Crystal & Case & Functional & Remark & Result \\
\hline
surface reaction CH$_{3}$OH_ads → CH$_{3}$_ads + OH_ads on Ru(10-15) with an O precoverage of 8.9 × 10¹⁴ atoms/cm² & simulation cell of 1.35 nm² in the surface plane & rev-vdW-DF2 & this method missed its lab check on clean surfaces' barriers; the search may have missed a lower arrangement of the layer & activation energy (E$_{a}$) relative to the adsorbed reactant state 1.78 eV; apparent activation barrier, referenced to the gas-phase reactant 0.67 eV; difference in gas-referenced transition-state energy between the covered and clean surfaces (covered − clean) 0.51 eV \\
bare (0001)-oriented slab of hexagonal La$_{2}$O$_{3}$ & surface O atom (bonded to 4 La; 0.9 Å below the adsorbate-free surface's top heavy atom; one of 3 alike) beside reacted hexafluorobutadiene (split into 3 × F (on La) and C4F3 (on La and O)), surface concentration Γ = 0.83 nm⁻² & r2SCAN ΔSCF on r2SCAN+rVV10 geometries & its lab check passed, but had no case like this; other products may be lower; a little less sure, as it converged slowly & O 1s binding energy (referenced to the vacuum level of the adsorbate-free surface, calibrated to one measured line) 533.22 eV \\
reaction Rh(CH2CHCHCH2)(Cp)* → Rh(cyclo[CCHCHCHCH])(CH2CHCHCH2)* + H* on Rh(111) precovered with 5.7 NH per nm² & simulation cell of 1.57 nm² in the surface plane & harmonic transition-state theory on r2SCAN+rVV10//rev-vdW-DF2 & the same calculation in rev-vdW-DF2 missed its lab check on clean surfaces' barriers; an adsorbate's ring lies on the surface, and has nearly left its metal; an adsorbed state may be short-lived; the slab's lower magnetic state isn't used; may be too fast, as any rise to the separated fragments isn't counted & log10 k$_{fwd}$ (s⁻¹) at 200 °C 10.0; log10 k$_{fwd}$ (s⁻¹) at 300 °C 10.5; log10 k$_{fwd}$ (s⁻¹) at 400 °C 10.9 \\
cobalt adatom on iridium (110) & - & PBEsol & the same calculation in r2SCAN+rVV10 missed its lab check on metal adatoms & adsorption energy relative to the free atom (negative = bound) -5.591 eV \\